Simulation summary

Sc4Os7Ge6 (Im-3m), 189Os Mössbauer spectrum by DFT (r2SCAN) => average Mössbauer isomer shift with respect to the iridium-189 source -0.01 mm/s